Computed values

SrF₂(111) surface, reaction Sr(py)* + pyridine(g) → Sr(py)2* (py = pyridine) at a top Sr atom (originally bonded to 7 F), 1.29 nm² surface cell
functional: r2SCAN+rVV10
remark: not checked against measurements; a state may be metastable; crowded by its periodic images
reaction energy of the ligand's uptake: -0.38 eV

adsorbate-free anatase TiO₂(101), reaction Ti(dmae)* + Hdmae(g) → Ti(dmae)2* + H* (on O) (dmae = 2-dimethylaminoethoxide) at a top Ti atom (originally bonded to 5 O), 1.55 nm² surface cell
functional: ωB97M-V//r2SCAN+rVV10
remark: not checked against measurements; crowded by its periodic images
reaction energy of the ligand's uptake: -1.58 eV

MnCl₂(101̄4) surface, reaction Mn* + NMe3(g) → Mn(NMe3)* at a top Mn atom (originally bonded to 5 Cl), 1.58 nm² surface cell
functional: HSE06-D3(BJ)//r2SCAN+rVV10
remark: not checked against measurements
reaction energy of the ligand's uptake: -1.12 eV

GaF₃(011̄2) surface at a six-coordinate site, reaction Ga(acac)2* + F* + Sn(acac)2(g) → Ga(acac)3* + SnF(acac)(g) at a top Ga atom (originally bonded to 6 F), 2.01 nm² surface cell
functional: RPBE//r2SCAN+rVV10
remark: not checked against measurements; a state may be metastable
reaction energy of the ligand's uptake: 1.05 eV